Within r2SCAN+rVV10, monoclinic Ag2CdSnSe2S2 [No. 4] is found to have a density of 5.39 g/cm³, an energy above competing phases of 15 meV/atom and a cohesive energy of 3.25 eV/atom.

Zn7Ga2Ge3O16 [P2] was studied in r2SCAN meta-GGA, where its density equals 6.12 g/cm³, its energy above competing phases equals 3 meV/atom and its cohesive energy equals 4.42 eV/atom.

Within r2SCAN meta-GGA, hexagonal Y2HfN3 (yttrium hafnium nitride) [No. 194] is found to have a density of 8.19 g/cm³, an energy above competing phases of 99 meV/atom, a cohesive energy of 6.71 eV/atom and a states at Fermi level of 0.22 per eV per atom.

monoclinic Tl3SbO [No. 8] was studied in r2SCAN+rVV10, where its density equals 9.32 g/cm³, its energy above competing phases equals 99 meV/atom, its cohesive energy equals 2.94 eV/atom and its states at Fermi level equals 0.19 per eV per atom.